First-principles data

Within r2SCAN meta-GGA, tetragonal As3 Ir1 La2 Rh4 (P-4m2, No. 115) is found to have a lowest optical phonon at the zone centre (negative if imaginary) of 26.69 cm⁻¹.
tetragonal Co4 Ga3 Mg1 (P4/mmm, No. 123) was studied in MACE-MPA-0 (machine-learned potential), where its lowest optical phonon at the zone centre (negative if imaginary) equals 120.7 cm⁻¹.
orthorhombic Al1 Co2 Mo2 (Immm, No. 71) was studied in SevenNet-0 (machine-learned potential), where its lowest optical phonon at the zone centre (negative if imaginary) equals 18.44 cm⁻¹.
Within MACE-MPA-0 (machine-learned potential), hexagonal scandium orthoaluminate (ScAlO3) (P63/mmc, No. 194) is found to have a lowest optical phonon at the zone centre (negative if imaginary) of -95.48 cm⁻¹.
Within HISS, tetragonal In1 Nb2 Ti1 (P42/mmc, No. 131) is found to have a lowest optical phonon at the zone centre (negative if imaginary) of 71.44 cm⁻¹.
Within rVV10, tetragonal Mn4 Ni1 Pd3 (I4/mmm, No. 139) is found to have a lowest optical phonon at the zone centre (negative if imaginary) of 109.5 cm⁻¹.
Within MACE-MPA-0 (machine-learned potential), tetragonal Cu2 Si2 U1 (P4/nmm, No. 129) is found to have a lowest optical phonon at the zone centre (negative if imaginary) of 28.14 cm⁻¹.
trigonal cadmium monosulfide (CdS) (P3m1, No. 156) was studied in DFT (PBEsol), where its lowest optical phonon at the zone centre (negative if imaginary) equals 22.38 cm⁻¹.
Within PET-OMat-S (machine-learned potential), MgScGa6 (P4/mmm) is found to have a lowest optical phonon at the zone centre (negative if imaginary) of 65.13 cm⁻¹.
Within MACE-MPA-0 (machine-learned potential), monoclinic Pd5 Pt1 (C2/m, No. 12) is found to have a lowest optical phonon at the zone centre (negative if imaginary) of 92.75 cm⁻¹.
Within HSE06 hybrid DFT, Ni3Mo2Al (P4/mmm) is found to have a lowest optical phonon at the zone centre (negative if imaginary) of 109.5 cm⁻¹.
Within PET-OMat-S (machine-learned potential), tetragonal Co1 O6 Sb1 Sr2 (I4/m, No. 87) (remark: not the ground state) is found to have a lowest optical phonon at the zone centre (negative if imaginary) of -75.61 cm⁻¹.
SrSn2Te3 (Immm) was studied in PET-OMat-S (machine-learned potential), where its lowest optical phonon at the zone centre (negative if imaginary) equals -38.91 cm⁻¹.
cubic C1 Cu6 Hf2 (Fm-3m, No. 225) was studied in PET-OMat-S (machine-learned potential), where its lowest optical phonon at the zone centre (negative if imaginary) equals -37.66 cm⁻¹.
tetragonal O1 Pt2 Zr2 (P4/mmm, No. 123) was studied in SevenNet-0 (machine-learned potential), where its lowest optical phonon at the zone centre (negative if imaginary) equals -286.6 cm⁻¹.
tetragonal Bi2 Se1 Sr4 (I4/mmm, No. 139) was studied in r2SCAN meta-GGA, where its lowest optical phonon at the zone centre (negative if imaginary) equals -28.22 cm⁻¹.
monoclinic B3 Fe4 (C2/c, No. 15) was studied in MACE-MPA-0 (machine-learned potential), where its lowest optical phonon at the zone centre (negative if imaginary) equals 131.6 cm⁻¹.
Within PET-OMat-S (machine-learned potential), HfMoW2Si4 (Pmmm) is found to have a lowest optical phonon at the zone centre (negative if imaginary) of -157.4 cm⁻¹.
rhombohedral Mg1 S4 Te2 Zn5 (R3, No. 146) was studied in DFT (PBEsol), where its lowest optical phonon at the zone centre (negative if imaginary) equals 58.03 cm⁻¹, its mean electronic relative permittivity equals 6.609 and its long-wavelength refractive index (mean over directions) equals 2.571.
Within DFT (PBEsol), trigonal germanium carbide (GeC) (P3m1, No. 156) (at 10 GPa) is found to have a lowest optical phonon at the zone centre (negative if imaginary) of 101.4 cm⁻¹.
Pt3Zn4 (R-3m) was studied in HSE06 hybrid DFT, where its lowest optical phonon at the zone centre (negative if imaginary) equals 59.59 cm⁻¹.
monoclinic Al2 Ga1 Se3 (C2/m, No. 12) was studied in SevenNet-0+D3(BJ) (machine-learned potential), where its lowest optical phonon at the zone centre (negative if imaginary) equals 34.72 cm⁻¹.
Within MACE-MPA-0 (machine-learned potential), Zr4AsSe5 (C2/m) is found to have a lowest optical phonon at the zone centre (negative if imaginary) of 58.84 cm⁻¹.
Within MACE-MPA-0 (machine-learned potential), tetragonal Mg1 Pb2 S3 (I4/mmm, No. 139) is found to have a lowest optical phonon at the zone centre (negative if imaginary) of -120.9 cm⁻¹.